formula, symmetry, method, volume [Å³/atom]
Cu2Ga2Se3S, C2, HSEsol, 20.6